{"compound": "AcCuAs2", "space_group": "No. 11", "method": "r2SCAN+rVV10", "ΔEf [eV/atom]": -0.96}
{"compound": "Cu24AsSe9S2", "space_group": "No. 1", "method": "r2SCAN", "ΔEf [eV/atom]": -0.12}
{"compound": "Gd4CuCr6O24", "space_group": "P1", "method": "r2SCAN", "ΔEf [eV/atom]": -2.36}
{"compound": "Ca6Sc2O9", "space_group": "P-31m", "method": "r2SCAN", "ΔEf [eV/atom]": -3.33}